Calculated properties

1. monoclinic AuPS$_{2}$ (space group Pm): r²SCAN+rVV10 and r²SCAN maximum longitudinal piezoelectric modulus e 0.26 C/m2, maximum longitudinal piezoelectric coefficient d$_{33}$* 28.0 pC/N, largest shear piezoelectric modulus d 71.7 pC/N, hydrostatic piezoelectric strain coefficient (magnitude) 3.1 pC/N, max. longitudinal piezo voltage constant g 263 mV m/N, maximum thickness-mode electromechanical coupling coefficient k_t² 1.4 %
2. orthorhombic PNF$_{2}$ (space group Cmc2$_{1}$): r²SCAN+rVV10 and r²SCAN maximum longitudinal piezoelectric modulus e 0.29 C/m2, maximum longitudinal piezoelectric coefficient d$_{33}$* 4.4 pC/N, largest shear piezoelectric modulus d 6.1 pC/N, hydrostatic piezoelectric strain coefficient (magnitude) 0.1 pC/N, max. longitudinal piezo voltage constant g 98.6 mV m/N, maximum thickness-mode electromechanical coupling coefficient k_t² 2.4 %
3. orthorhombic Li$_{2}$Ga$_{2}$GeS$_{6}$ (space group Fdd2): DFT-r2SCAN maximum longitudinal piezoelectric modulus e 0.21 C/m2, maximum longitudinal piezoelectric coefficient d$_{33}$* 8.2 pC/N, largest shear piezoelectric modulus d 20.2 pC/N, hydrostatic piezoelectric strain coefficient (magnitude) 0.7 pC/N, max. longitudinal piezo voltage constant g 94.5 mV m/N, maximum thickness-mode electromechanical coupling coefficient k_t² 0.9 %
4. tetragonal ZnAl$_{2}$GeN$_{4}$ (space group I$\bar{4}$2m): DFT-r2SCAN maximum longitudinal piezoelectric modulus e 0.48 C/m2, maximum longitudinal piezoelectric coefficient d$_{33}$* 1.4 pC/N, largest shear piezoelectric modulus d 2.7 pC/N, hydrostatic piezoelectric strain coefficient (magnitude) 0.0 pC/N, max. longitudinal piezo voltage constant g 18.0 mV m/N, maximum thickness-mode electromechanical coupling coefficient k_t² 0.7 %
5. tetragonal Mg$_{3}$MnTe$_{4}$ (space group P$\bar{4}$m2): r²SCAN+rVV10 and PBEsol+U maximum longitudinal piezoelectric modulus e 0.15 C/m2, maximum longitudinal piezoelectric coefficient d$_{33}$* 4.0 pC/N, largest shear piezoelectric modulus d 7.3 pC/N, hydrostatic piezoelectric strain coefficient (magnitude) 0.0 pC/N, max. longitudinal piezo voltage constant g 56.0 mV m/N, maximum thickness-mode electromechanical coupling coefficient k_t² 0.5 %
6. trigonal ZnS (space group P3m1): DFT-r2SCAN maximum longitudinal piezoelectric modulus e 0.16 C/m2, maximum longitudinal piezoelectric coefficient d$_{33}$* 1.6 pC/N, largest shear piezoelectric modulus d 2.7 pC/N, hydrostatic piezoelectric strain coefficient (magnitude) 0.1 pC/N, max. longitudinal piezo voltage constant g 21.0 mV m/N, maximum thickness-mode electromechanical coupling coefficient k_t² 0.2 %
7. SrTeS3 (space group Pna2_1): r²SCAN+rVV10 and r²SCAN maximum longitudinal piezoelectric modulus e 0.53 C/m2, maximum longitudinal piezoelectric coefficient d$_{33}$* 17.4 pC/N, largest shear piezoelectric modulus d 37.0 pC/N, hydrostatic piezoelectric strain coefficient (magnitude) 5.8 pC/N, max. longitudinal piezo voltage constant g 132 mV m/N, maximum thickness-mode electromechanical coupling coefficient k_t² 4.0 %
8. tetragonal VSbO$_{4}$ (space group I4$_{1}$md): r²SCAN+U and HSE06 maximum longitudinal piezoelectric modulus e 0.17 C/m2, maximum longitudinal piezoelectric coefficient d$_{33}$* 0.5 pC/N, largest shear piezoelectric modulus d 1.5 pC/N, hydrostatic piezoelectric strain coefficient (magnitude) 0.4 pC/N, max. longitudinal piezo voltage constant g 4.8 mV m/N, maximum thickness-mode electromechanical coupling coefficient k_t² 0.1 %
9. rhombohedral ZnAl$_{4}$As$_{4}$Se (space group R3m): DFT-r2SCAN maximum longitudinal piezoelectric modulus e 0.10 C/m2, maximum longitudinal piezoelectric coefficient d$_{33}$* 0.8 pC/N, largest shear piezoelectric modulus d 1.3 pC/N, hydrostatic piezoelectric strain coefficient (magnitude) 0.7 pC/N, max. longitudinal piezo voltage constant g 9.0 mV m/N, maximum thickness-mode electromechanical coupling coefficient k_t² 0.1 %
10. tetragonal GeS$_{2}$ (space group I$\bar{4}$2d): DFT-r2SCAN maximum longitudinal piezoelectric modulus e 0.06 C/m2, maximum longitudinal piezoelectric coefficient d$_{33}$* 2.3 pC/N, largest shear piezoelectric modulus d 12.3 pC/N, hydrostatic piezoelectric strain coefficient (magnitude) 0.0 pC/N, max. longitudinal piezo voltage constant g 32.2 mV m/N, maximum thickness-mode electromechanical coupling coefficient k_t² 0.1 %
11. orthorhombic LaV$_{3}$O$_{9}$ (space group C222$_{1}$): DFT-r2SCAN maximum longitudinal piezoelectric modulus e 0.02 C/m2, maximum longitudinal piezoelectric coefficient d$_{33}$* 1.9 pC/N, largest shear piezoelectric modulus d 9.7 pC/N, hydrostatic piezoelectric strain coefficient (magnitude) 0.0 pC/N, max. longitudinal piezo voltage constant g 19.8 mV m/N, maximum thickness-mode electromechanical coupling coefficient k_t² 0.0 %
12. La3Bi5O12 (space group I-43m): DFT-r2SCAN maximum longitudinal piezoelectric modulus e 0.04 C/m2, maximum longitudinal piezoelectric coefficient d$_{33}$* 0.6 pC/N, largest shear piezoelectric modulus d 1.1 pC/N, hydrostatic piezoelectric strain coefficient (magnitude) 0.0 pC/N, max. longitudinal piezo voltage constant g 3.8 mV m/N, maximum thickness-mode electromechanical coupling coefficient k_t² 0.0 %